r2SCAN, Reuss's bound at 300 K predicts that Mg6CoO7 (R-3, #148) has a Reuss bulk modulus K_R at 300 K (r2SCAN) of 162.0 GPa.